Computed values

Calculations on LaZnSbN (space group R3m) (same cell size and shape as LaZnAsN) with BLYP yield a density of states within about 0.2 eV of the Fermi level of 0.437 states/eV per atom and a mean Fermi velocity of 4.477 10⁵ m/s.